First-principles data

Ga4Al2AsSb5 in C2, (100) surface, 19.2 Å film by r2SCAN => surface energy 0.6 J/m²
La2AgCu3As4 in C222, germanium replacing arsenic (site 2 of 3), substitution level 1/12 by LDA (remark: doubtful: it includes the strain energy of another functional's geometry) => substitution energy 0.2 eV
Mo2AsS2 in P-1, neutral S-on-As antisite, 30-atom cell, from the pure elements by r2SCAN => formation energy -0.7 eV
MoZnInF6(11-20) slab in P312, 11.0 Å thick film by HSE06 => net magnetic moment 0.3 μB per atom
HfTiCu(001) slab in P4/nmm, 10.6 Å thick film by r2SCAN => mean distance to the nearest neighbour 2.704 Å, distance between the film's outermost nuclei 8.349 Å, shortest distance between two atoms 2.648 Å
Sc3AsTe(100) slab in P21/m, 19.2 Å thick film by HSE06 => work function 2.8 eV
pyrite-type PdN2 in Pa-3, neutral N vacancy, 48-atom cell by r²SCAN+D3(BJ)-ATM => calculated gap between filled and empty levels 0.000 eV
antifluorite Li2S(110) slab, 4.0 Å thick film by PBEsol+D3(BJ) => calculated smallest direct gap 3.361 eV
monoclinic AlNbO4 in C2/m, Re substituting for Nb, 1 in 6 by HSE06 => lattice constant a 12.04 Å, lattice constant b 3.779 Å, lattice constant c 6.433 Å, mean distance from the doped site to its 6 nearest neighbours 1.967 Å, change in volume per atom -0.260 %
SrLaGa2 in P21/m by PBEsol => bulk modulus 39 GPa
Ti2ZrMoSe3S5 in Cm by rVV10 => formation energy -1.1 eV per atom
Pd5Au2Ag in Pbam, neutral missing palladium atom (site 2 of 3), 32-atom host supercell by MS-B86bl => density of states within about 0.4 eV of the Fermi level 1.094 states/eV per atom